At the r2SCAN+rVV10 level, orthorhombic cesium potassium platinum oxide CsK2PtO2 (Pnnm) shows a mean Bader effective charge QB of Cs of 0.79 e, a mean Bader effective charge QB of K of 0.79 e, a mean Bader effective charge QB of Pt of -0.02 e and a mean Bader effective charge QB of O of -1.18 e.
At the r2SCAN+rVV10 level, triclinic C10H28Cl4N4O4 (P-1) shows a NN H–N separation of 1.05 angstrom, a NN C–H separation of 1.09 angstrom, a NN O–N separation of 1.41 angstrom and a NN H–Cl separation of 1.97 angstrom.